Computed values

Q: What does r²SCAN with HSE06's shift give for 93TiO2·7Nb2O5 glass (remark: a learned potential made the glass)?
A: The theoretical optical gap E_opt from Tauc extrapolation is 4.03 eV and the n at 633 nm is 2.417.

Task: estimate the r²SCAN with HSE06's shift result for amorphous In49Sn40W11 oxide (remark: a learned potential made the glass).
Answer: theoretical optical gap E_opt from Tauc extrapolation 2.82 eV and n at 633 nm 2.102

Q: What does r²SCAN with HSE06's shift give for 67Al2O3·16.5Ta2O5·16.5ZrO2 glass (remark: a learned potential made the glass)?
A: The theoretical optical gap E_opt from Tauc extrapolation is 5.02 eV and the n at 633 nm is 1.826.

Q: What does r²SCAN with HSE06's shift give for 74.2ZrO2·19.5Ta2O5·6.3Sc2O3 glass (remark: a learned potential made the glass)?
A: The theoretical optical gap E_opt from Tauc extrapolation is 4.84 eV and the n at 633 nm is 2.143.

Q: What does r²SCAN with HSE06's shift give for 38.1TiO2·30.9ZrO2·27.8HfO2·3.1Ta2O5 glass (remark: a learned potential made the glass)?
A: The theoretical optical gap E_opt from Tauc extrapolation is 4.29 eV and the n at 633 nm is 2.249.

Task: estimate the r²SCAN with HSE06's shift result for Ge13As37Sb8Te42 glass (remark: a learned potential made the glass; this method failed a lab check: Tauc gap, between like materials).
Answer: theoretical optical gap E_opt from Tauc extrapolation 0.640 eV

Q: What does r²SCAN with HSE06's shift give for amorphous Al66Ca34 oxide (remark: a learned potential made the glass)?
A: The theoretical optical gap E_opt from Tauc extrapolation is 5.48 eV and the n at 633 nm is 1.678.

Task: estimate the r²SCAN with HSE06's shift result for Ge34Te33S33 glass (remark: a learned potential made the glass; this method failed a lab check: Tauc gap, between like materials).
Answer: theoretical optical gap E_opt from Tauc extrapolation 0.904 eV

Q: What does r²SCAN with HSE06's shift give for amorphous Bi57Nb25Ga13Al5 oxide (remark: a learned potential made the glass)?
A: The theoretical optical gap E_opt from Tauc extrapolation is 3.59 eV and the n at 633 nm is 2.199.

Q: What does r²SCAN with HSE06's shift give for Ge50Te17Se24S9 glass (remark: a learned potential made the glass; this method failed a lab check: Tauc gap, between like materials)?
A: The theoretical optical gap E_opt from Tauc extrapolation is 0.620 eV.

Task: estimate the r²SCAN with HSE06's shift result for 57.8PbO·15.6Nb2O5·26.6HfO2 glass (remark: a learned potential made the glass).
Answer: theoretical optical gap E_opt from Tauc extrapolation 3.45 eV and n at 633 nm 2.240

Q: What does r²SCAN with HSE06's shift give for Hf0.85Si0.15O0.959N0.694 glass (remark: a learned potential made the glass)?
A: The theoretical optical gap E_opt from Tauc extrapolation is 3.62 eV and the n at 633 nm is 2.320.

Task: estimate the r²SCAN with HSE06's shift result for Si0.78Ca0.22O1.187N0.396 glass (remark: a learned potential made the glass).
Answer: theoretical optical gap E_opt from Tauc extrapolation 5.58 eV and n at 633 nm 1.684

Task: estimate the r²SCAN with HSE06's shift result for Hf0.75Al0.25O1.184N0.461 glass (remark: a learned potential made the glass).
Answer: theoretical optical gap E_opt from Tauc extrapolation 3.71 eV and n at 633 nm 2.215

Q: What does r²SCAN with HSE06's shift give for amorphous In60Si30Zn10 oxide (remark: a learned potential made the glass)?
A: The theoretical optical gap E_opt from Tauc extrapolation is 2.88 eV and the n at 633 nm is 1.900.

Q: What does r²SCAN with HSE06's shift give for amorphous Hf65La19Mg16 oxynitride with 29% N (remark: a learned potential made the glass)?
A: The theoretical optical gap E_opt from Tauc extrapolation is 3.64 eV and the n at 633 nm is 2.233.